DFT results

formula, space group, case, method, remark, result
monoclinic HfO2, P21/c, "As on O's site, charge +2, spin 1/2, on the O site with 3 Hf at a mean 2.08 Å, about C1 symmetry, nucleus: O with 4 Hf at 2.13 to 2.28 Å, 2.79 Å from the atom with the most spin", r²SCAN on HSE06 geometries, this charge is never the stable one; in a test radical the isotropic part was over 25% off the all-electron value, isotropic ¹⁷O hyperfine coupling a -22.1 MHz; axial ¹⁷O hyperfine coupling b (A∥ = a + 2b) -6.45 MHz
α-aluminium oxide, No. 167, "C-for-Al substitution neighboring a vacancy on the Al sublattice, charge +2, spin 2, about C1 symmetry, nucleus: O with 4 Al at 1.87 to 1.99 Å, 6.24 Å from the atom with the most spin", PBEsol on HSE06 geometries, the ground state is unsure, isotropic ¹⁷O hyperfine coupling a -4.29 MHz; axial ¹⁷O hyperfine coupling b (A∥ = a + 2b) -6.10 MHz; quadrupole coupling eQVzz/h of ¹⁷O 3.04 MHz; net spin on the atom (in its Voronoi cell) 0.150 electrons
α-quartz silicon(IV) oxide, No. 154, "As-for-Si substitution neighboring a Mg-for-Si substitution, charge 0, spin 1/2, about C1 symmetry, nucleus: O with 1 Si at 1.61 Å and 1 Mg at 1.90 Å, with the most spin", r²SCAN on HSE06 geometries, "HSE06, which gave the structure, may spread the hole too far; in a test radical the isotropic part was over 25% off the all-electron value", isotropic ¹⁷O hyperfine coupling a -59.2 MHz; axial ¹⁷O hyperfine coupling b (A∥ = a + 2b) -81.6 MHz
monoclinic zirconium oxide, -, "vacancy on the Zr sublattice, charge -3, spin 1/2, about C1 symmetry, nucleus: O with 2 Zr at 1.92 to 1.96 Å, 2.86 Å from the atom with the most spin", DD-PBE0 on HSE06 geometries, this charge is never the stable one, isotropic ¹⁷O hyperfine coupling a -3.94 MHz; axial ¹⁷O hyperfine coupling b (A∥ = a + 2b) -2.61 MHz; quadrupole coupling eQVzz/h of ¹⁷O 1.36 MHz; net spin on the atom (in its Voronoi cell) 0.012 electrons
zinc monoxide (ZnO), -, "As-for-Zn substitution, charge +2, spin 1/2, about C3v symmetry, nucleus: O with 4 Zn at 1.96 to 2.03 Å, 3.1 Å from the atom with the most spin", PBEsol on HSE06 geometries, this charge is never the stable one, isotropic ¹⁷O hyperfine coupling a -10.4 MHz; axial ¹⁷O hyperfine coupling b (A∥ = a + 2b) -2.23 MHz; quadrupole coupling eQVzz/h of ¹⁷O 0.36 MHz; net spin on the atom (in its Voronoi cell) 0.016 electrons
HfZrO4, Pc, "Fe on Hf's site, polar orthorhombic phase, Hf and Zr in alternate (001) planes, charge 0, spin 3, about C1 symmetry, nucleus: O with 2 Zr at 2.02 to 2.15 Å and 1 Fe at 2.03 Å, 2.03 Å from the atom with the most spin", HSE06, "a lower, rearranged state exists", isotropic ¹⁷O hyperfine coupling a -10.2 MHz; axial ¹⁷O hyperfine coupling b (A∥ = a + 2b) -2.62 MHz; net spin on the atom (in its Voronoi cell) 0.126 electrons; net s spin on the atom (in its PAW sphere) 0.008 electrons; net p spin on the atom (in its PAW sphere) 0.103 electrons
rutile SnO2, P42/mnm, "vacancy of Sn, charge -1, spin 1/2, about C1 symmetry, nucleus: O with 1 O at 1.31 Å and 1 Sn at 2.39 Å, part of the defect and with the most spin", HSE06, the state is in doubt, isotropic ¹⁷O hyperfine coupling a -58.1 MHz; axial ¹⁷O hyperfine coupling b (A∥ = a + 2b) -105 MHz; quadrupole coupling eQVzz/h of ¹⁷O 16.5 MHz; field-gradient asymmetry η 0.74; net spin on the atom (in its Voronoi cell) 0.606 electrons; net s spin on the atom (in its PAW sphere) 0.011 electrons
magnesium monoxide (MgO), -, "C-for-O substitution, charge -1, spin 1/2, about D3d symmetry, nucleus: O with 6 Mg at 2.07 to 2.17 Å, 3.02 Å from the atom with the most spin, mean of 6 alike", DD-PBE0 on HSE06 geometries, -, isotropic ¹⁷O hyperfine coupling a -13.7 MHz; axial ¹⁷O hyperfine coupling b (A∥ = a + 2b) -3.66 MHz; quadrupole coupling eQVzz/h of ¹⁷O 0.30 MHz; net spin on the atom (in its Voronoi cell) 0.021 electrons
InGaZnO4, P2/m, "Li on Zn's site next to a vacancy of O, Ga and Zn ordered in rows, charge 0, spin 1/2, on the O site with 3 In and 1 Zn at a mean 2.12 Å, about Cs symmetry, nucleus: O with 1 Ga at 1.98 Å and 3 In at 2.19 to 2.23 Å, 2.19 Å from the atom with the most spin, mean of 2 alike", PBEsol on HSE06 geometries, this charge is never the stable one, isotropic ¹⁷O hyperfine coupling a -69.3 MHz; axial ¹⁷O hyperfine coupling b (A∥ = a + 2b) -7.87 MHz; quadrupole coupling eQVzz/h of ¹⁷O -1.84 MHz; net spin on the atom (in its Voronoi cell) 0.060 electrons
beta-trisilicon tetranitride, -, "C-for-Si substitution neighboring an O-for-N substitution, charge 0, spin 1/2, on the N site with 3 Si at a mean 1.73 Å, about Cs symmetry, nucleus: O with 2 Si at 1.64 Å, part of the defect, 2.79 Å from the atom with the most spin", r²SCAN on HSE06 geometries, in a test radical the isotropic part was over 25% off the all-electron value, isotropic ¹⁷O hyperfine coupling a 0.17 MHz; axial ¹⁷O hyperfine coupling b (A∥ = a + 2b) -0.41 MHz
hafnon (hafnium(IV) silicate), -, "P-for-Si substitution, charge 0, spin 1/2, about C2 symmetry, nucleus: O with 1 P at 1.68 Å and 2 Hf at 2.12 to 2.17 Å, 1.68 Å from the atom with the most spin, mean of 2 alike", PBEsol on HSE06 geometries, this charge is never the stable one, isotropic ¹⁷O hyperfine coupling a -136 MHz; axial ¹⁷O hyperfine coupling b (A∥ = a + 2b) -24.7 MHz; quadrupole coupling eQVzz/h of ¹⁷O -3.95 MHz; net spin on the atom (in its Voronoi cell) 0.162 electrons
rutile GeO2, P42/mnm, "N on O's site, charge 0, spin 1/2, about C2v symmetry, nucleus: O with 3 Ge at 1.88 to 1.92 Å, 2.69 Å from the atom with the most spin, mean of 4 alike", DD-PBE0 on HSE06 geometries, -, isotropic ¹⁷O hyperfine coupling a -6.57 MHz; axial ¹⁷O hyperfine coupling b (A∥ = a + 2b) -3.38 MHz; quadrupole coupling eQVzz/h of ¹⁷O 7.84 MHz; net spin on the atom (in its Voronoi cell) 0.018 electrons
cubic indium sesquioxide, -, "N-for-O substitution neighboring a Si-for-In substitution, charge +1, spin 1/2, on the In site with 6 O at a mean 2.19 Å, about C1 symmetry, nucleus: O with 4 In at 2.16 to 2.18 Å, 2.77 Å from the atom with the most spin", HSE06, this charge is never the stable one, isotropic ¹⁷O hyperfine coupling a -8.87 MHz; axial ¹⁷O hyperfine coupling b (A∥ = a + 2b) -4.58 MHz; quadrupole coupling eQVzz/h of ¹⁷O 1.13 MHz; field-gradient asymmetry η 0.30; net spin on the atom (in its Voronoi cell) 0.024 electrons; net s spin on the atom (in its PAW sphere) 0.001 electrons
A-lanthanum(III) oxide, -, "H in an interstitial position neighboring H in an interstitial position, charge -1, spin 1/2, about C2 symmetry, nucleus: O with 4 La at 2.30 to 2.43 Å and 2 H at 2.46 to 2.55 Å, 2.46 Å from the atom with the most spin, mean of 2 alike", HSE06, this charge is never the stable one, isotropic ¹⁷O hyperfine coupling a -12.3 MHz; axial ¹⁷O hyperfine coupling b (A∥ = a + 2b) -9.15 MHz; quadrupole coupling eQVzz/h of ¹⁷O 1.38 MHz; field-gradient asymmetry η 0.38; net spin on the atom (in its Voronoi cell) 0.051 electrons; net s spin on the atom (in its PAW sphere) 0.002 electrons
beta-gallia, -, "F-for-O substitution neighboring a vacancy on the Ga sublattice, charge -1, spin 1/2, on the Ga site with 4 O at a mean 1.84 Å and the O site with 3 Ga at a mean 1.91 Å, about Cs symmetry, nucleus: O with 2 Ga at 1.97 to 1.98 Å, with the most spin", r²SCAN on HSE06 geometries, in a test radical the isotropic part was over 25% off the all-electron value, isotropic ¹⁷O hyperfine coupling a -102 MHz; axial ¹⁷O hyperfine coupling b (A∥ = a + 2b) -130 MHz
anatase (titanium(IV) oxide), -, "vacancy on the Ti sublattice, charge 0, spin 1, about C1 symmetry, nucleus: O with 2 Ti at 1.80 to 1.82 Å, 3.25 Å from the atom with the most spin", r²SCAN on HSE06 geometries, the state is in doubt; in a test radical the isotropic part was over 25% off the all-electron value, isotropic ¹⁷O hyperfine coupling a -5.13 MHz; axial ¹⁷O hyperfine coupling b (A∥ = a + 2b) -1.67 MHz